Computed values

We ran r2SCAN on the (010) surface of calcium ferrate(IV) (CaFeO3) [P2_1/c] and found that its workfunction is 5.80 eV.
We ran r2SCAN on calcium zirconium borate (CaZr(BO3)2) [R-3] and found that its ρ_calc is 3.64 g/cm³ and its crystal binding energy relative to isolated atoms is 6.89 eV atom⁻¹.
When Tc2CoRu [Cmcm] is calculated with r2SCAN, the ρ_calc is 11.44 g/cm³, the energy above the convex hull of competing phases is 32 meV per atom, the crystal binding energy relative to isolated atoms is 5.90 eV atom⁻¹ and the total DOS at the Fermi energy is 0.51 per eV per atom.
We ran r2SCAN+U on Cs3Mo3(PO4)(SO4)5 [P1] (remark: the magnetic order is undecided) and found that its maximum local magnetic moment is 1.70 Bohr magnetons, its μ0M is 0.16 T and its min(E_non-FM) − EFM is 0.0 meV per magnetic atom.
We ran r2SCAN+U on the neutral Ni vacancy in Zn2Ni11O13 [Immm] and found that its vacancy-induced change in total magnetic moment is 0.00 Bohr magnetons.
When B2 ScCo is calculated with r2SCAN, the maximum local magnetic moment is 1.18 Bohr magnetons, the μ0M is 0.00 T and the absolute spin polarisation at the Fermi level is 0.00 %.
We ran r2SCAN on CaSc3Rh8Ga4 [Pm-3m] and found that its G is 76 GPa and its Young's modulus of elasticity is 197 GPa.
We ran r2SCAN+rVV10 on InMoAs22Te12Se24 [Pm] and found that its B0 is 27 GPa.
We ran r2SCAN+rVV10 on Rh5Bi8 [C2/m] and found that its magnetic moment per atom is 0.00 Bohr magnetons per atom.
We ran r2SCAN+rVV10 on Yb6Mg2Sb2Te5 [R-3m] and found that its V/N is 29.4 Å^3/atom.
We ran HSE06 on Li3GeSe3 [R-3] and found that its calculated Eg^dir is 2.60 eV and its calculated band gap in the presence of spin-orbit coupling is 2.57 eV.
When nickel chromate (NiCrO4) [R-3] is calculated with r2SCAN+U+rVV10, the G is 37 GPa and the Young's modulus of elasticity is 90 GPa.